We ran r²SCAN on the calcium aluminum hydride CaAlH5 (P21/c, no. 14) and found that its mean electron mass is 0.79 m_e.
When the barium strontium silver hydride BaSrAg2H6 (C2/c, no. 15) is calculated with r²SCAN, the nearest neighbours (Ag–H) is 1.74 Å, the nearest neighbours (Sr–H) is 2.41 Å and the nearest neighbours (Ba–H) is 2.64 Å.
We ran r²SCAN on the yttrium osmium boride Y3Os8B6 (Fmmm, no. 69) and found that its absorption of a small sphere in water (400 to 700 nm) is 17 μm²/μm³ and its absorption of a small sphere in water (700 to 1350 nm) is 4.8 μm²/μm³.
We ran HSE on Cs2UOCl5 (I4mm, no. 107) and found that its computed band gap is 3.71 eV.
When Ba4PuO5 (I4) is calculated with r²SCAN, the energy of formation is -2.77 eV/atom.
When the beryllium manganese fluoride Be2MnF6 (C2/c, no. 15) is calculated with r²SCAN+U, the nearest neighbours (Be–F) is 1.52 Å and the nearest neighbours (Mn–F) is 2.03 Å.
When the indium sulfide InS (R3m, no. 160) is calculated with r²SCAN, the bulk modulus is 24 GPa.
When Co2ZnGa intermetallic (P4/mmm, no. 123) is calculated with r²SCAN, the interband ε2 (3 eV) is 11 and the interband ε2 (5 eV) is 13.
When the titanium cobalt phosphide TiCoP (P21/m, no. 11) is calculated with r²SCAN, the elastic constant (C11) is 409 GPa, the elastic constant (C12) is 143 GPa, the elastic constant (C13) is 129 GPa, the elastic constant (C22) is 376 GPa, the elastic constant (C23) is 153 GPa and the elastic constant (C33) is 385 GPa.
We ran r²SCAN on Ba2InGa3Al4 intermetallic (P-4m2, no. 115) and found that its quadrupole coupling size (In) is 230 MHz and its highest NQR line (In) is 38.4 MHz.
We ran r²SCAN on LiBaAgAs2 (I-4m2) and found that its field gradient's asymmetry (Ag) is 0.00, its field gradient Vzz (As) is 27.9 ×10²¹ V/m², its field gradient's asymmetry (As) is 0.59, its quadrupole coupling size (As) is 210 MHz and its highest NQR line (As) is 111 MHz.
When CrO(AsO4) (P21/c, no. 14) is calculated with HSE, the computed least direct gap is 3.10 eV.